Calculated properties

compound  system  method  remark  quadrupole coupling C_Q of ¹¹⁵In [MHz]
a-InGaZnO₄ (low density, 5.24 g/cc)  In atom (bonded to 5 O at 2.05 to 2.38 Å), pristine, quenched model 8  r2SCAN with semicore states  such values missed their lab check, which had only other elements; a learned potential made the glass  146